## dissociation of an adsorbed C6 chain into CCCCC* and C* on the Rh(111) surface, chain-C6: a chain of bare carbon atoms
rev-vdW-DF2 results
remark: not checked against measurements
ΔE_r (each adsorbed species calculated separately): -0.18 eV

## splitting of Mo(CO)₄* into co-products Mo(CO)₃* and CO* on the (111) face of molybdenum
optB88-vdW//rev-vdW-DF2 results
remark: this method puts whole depositions too far uphill
ΔE_r (each adsorbed species calculated separately): -0.22 eV

## reaction chd* → cyclo[CH2CHCHCHCHCH]* + H* on Ru/Si-terminated CsCl-type RuSi(110), chd: 1,3-cyclohexadiene
rev-vdW-DF2 results
remark: not checked against measurements
ΔE_r (each adsorbed species calculated separately): 0.16 eV

## amorphous Si₃N₄ film surface with NH₂ and NH site densities of 4.3 and 4.3 nm⁻², respectively, reaction Ru(tmm)(CO)3 → Ru(tmm)(CO)2* + CO (Ru(tmm)(CO)3 = tricarbonyl(trimethylenemethane)ruthenium) at a full inhibitor layer of acetylacetone (enol) (bound by Hacac + NH2* → C5H7O2* + NH3; 3.4 per nm²), less one molecule per cell,, lateral cell area: 1.16 nm²
HSE06-D3(BJ)//r²SCAN+rVV10 results
remark: not checked against measurements; its edge-sharing tetrahedra may be unusually reactive; one patch of a glass that a learned potential made; the slab has a lower form
final-state energy with products adsorbed, relative to reactants at infinite separation: 1.33 eV
reaction energy between isolated reactants and isolated products: 1.53 eV

## reaction Co(iPr-amd)* → Co(CH3CH(CH2)NC(CH3)NCH(CH3)CH3)* + H* on Co/Si-terminated CoSi(100), iPr-amd: N,N'-diisopropylacetamidinate
r²SCAN+rVV10//rev-vdW-DF2 results
remark: this method puts whole depositions too far uphill; the energy of spin polarization is rev-vdW-DF2's; the slab's lower magnetic state isn't used
ΔE_r (each adsorbed species calculated separately): -0.02 eV

## H-covered Ge(001)-2×1, strained by −3.0% in its plane, reaction H* + H* → H2(g) (recombinative desorption) with one atom from each of two neighbouring top atoms that aren't dimerised (GeH-H and GeH-H), 2.41 nm² cell
HSE06-D3(BJ)//r²SCAN+rVV10 with a ωB97M-V cluster correction results
remark: not checked against measurements
ΔE_rxn (separated products): 0.03 eV
ΔE_rxn (adsorbed products, before desorption): 0.01 eV
desorption energy of the volatile product: 0.02 eV

## clean W(110) surface, reaction Mo(CO)6 → Mo(CO)5* + CO* at a full inhibitor layer of butylamine (bound by BuNH2 → C4H10N* + ½ H2; 6.1 per nm²), less one molecule per cell,, lateral cell area: 1.48 nm²
optB88-vdW//r²SCAN+rVV10 results
remark: not checked against measurements; the inhibitors move aside, over an unknown barrier
final-state energy with products adsorbed, relative to reactants at infinite separation: -0.44 eV

## the reaction BH2* → BH* + H* on Ir(111)
RPBE//rev-vdW-DF2 results
remark: not checked against measurements
ΔE_r (each adsorbed species calculated separately): -0.50 eV

## a-Al₂O₃ (F coverage: 7.2 nm⁻²), reaction F* + MoOCl4 → Cl* + MoOFCl3, lateral cell area: 1.11 nm²
optB88-vdW//r²SCAN+rVV10 results
remark: not checked against measurements; one patch of a glass that a learned potential made; the slab has a lower form
final-state energy with products adsorbed, relative to reactants at infinite separation: -0.43 eV
reaction energy between isolated reactants and isolated products: 0.13 eV
ΔE_des (gaseous product): 0.56 eV

## amorphous SiO₂ with 4.1 OH per 100 Å² of surface, reaction O-[C3H9Si]* + MoCp2H2 → O-MoH(C5H5)2* + [C3H9Si]H (MoCp2H2 = bis(cyclopentadienyl)dihydridomolybdenum) at a full inhibitor layer of (dimethylamino)trimethylsilane (bound by SiMe3(NMe2) + H* → SiC3H9* + C2H7N; 2.8 per nm²), lateral cell area: 1.45 nm²
ωB97M-V//r²SCAN+rVV10 results
remark: not checked against measurements; one patch of a glass that a learned potential made; the slab has a lower form
final-state energy with products adsorbed, relative to reactants at infinite separation: 1.14 eV
reaction energy between isolated reactants and isolated products: 0.78 eV

## the reaction Mo((CH3)3CN)2(N(CH3)2)(NH2)* → Mo((CH3)3CN)2(N(CH3)2)(NH)* + H* on Mo/N-terminated β-Mo2N(001)
RPBE//rev-vdW-DF2 results
remark: this method puts whole depositions too far uphill; the program warned about an electronic state
ΔE_r (each adsorbed species calculated separately): 0.38 eV

## cyclo[C(CH(CH₃)₂)CH₂CH₂C(CH₃)CHCH]* → cyclo[C(CH(CH₃)₂)CHCH₂C(CH₃)CHCH]* + H* on Ru(101̄1)
r²SCAN+rVV10//rev-vdW-DF2 results
remark: not checked against measurements
ΔE_r (each adsorbed species calculated separately): -0.75 eV